Calculated properties

When an iridium substitutional on copper in hexagonal Cu3Sn in P6_3/mmc (substituted fraction x = 1/18) is calculated with LDA (remark: doubtful: it includes the strain energy of another functional's geometry), the ΔE_sub is 0.1 eV.
We ran PBEsol on Ag substituting for Pd (site 2 of 5) in HfPd12In3 in P4/mmm (1 in 24) and found that its ΔE_sub is 0.2 eV.
When Pt substituting for Ti (6-fold site) in TiO in P-62m (1 in 18) is calculated with PBEsol, the ΔE_sub is 6.5 eV.
We ran PBEsol on a silicon substitutional on gallium (next to 4 Sb) in monoclinic Ga6AsSb5 in C2 (substituted fraction x = 1/24) (remark: doubtful) and found that its ΔE_sub is 0.8 eV.
We ran PBEsol on Fe substituting for Mn in Mn2B in I4/mcm (1 in 16) and found that its ΔE_sub is 0.3 eV.
We ran r2SCAN+rVV10 on an iron substitutional on nickel in rhombohedral NiB2SiO6 in R-3 (substituted fraction x = 1/7) (remark: doubtful: the run may have ended in a false, metastable or unconverged electronic or spin state) and found that its ΔE_sub is 0.2 eV.
We ran r2SCAN+D3(BJ) on Sc substituting for Hf in HfS3 in P21/m (1 in 8) and found that its ΔE_sub is 0.9 eV.
When a copper substitutional on cobalt (16-fold site) in cubic ZrCo5 in F-43m (substituted fraction x = 1/20) is calculated with r2SCAN, the ΔE_sub is 0.1 eV.
We ran HSE06 on an arsenic substitutional on sulfur (4-fold site) in orthorhombic YCuS2 in Pnma (substituted fraction x = 1/16) (remark: doubtful: it includes the strain energy of another functional's geometry) and found that its ΔE_sub is 3.3 eV.
When Mg substituting for Ag in ScAgZn2 in F-43m (1 in 8) is calculated with MACE-MPA-0 (machine-learned potential), the ΔE_sub is 0.4 eV.
When Ga substituting for Sn in SnSi7 in I-42m (1 in 4) is calculated with WC (remark: doubtful: it includes the strain energy of another functional's geometry), the ΔE_sub is 0.2 eV.
When a gallium substitutional on zinc in trigonal Ca3Cu2Zn2Sb4 in P-3m1 (substituted fraction x = 1/6) is calculated with rev-vdW-DF2 (remark: doubtful: it includes the strain energy of another functional's geometry), the ΔE_sub is 0.6 eV.